r2SCAN+rVV10 run on (101)-oriented alpha-cristobalite SiO2 with 4.9 Q3 Si-OH surface sites per nm², band of the symmetric C-H stretch of CH3 bonded to Si (3 modes per cell) at the reacting site before the step O-SiMe3* + BCl3 → O-BCl2* + SiMe3Cl (earlier: SiMe3(NMe2) binds at O-H and loses NMe2 as HNMe2), lateral cell size 1.6 nm² finished: average interatomic distance in the bonds that stretch = 1.095 angstrom, Cartesian force constant of the bonded pair projected onto the bond axis = 30.0 eV/Å²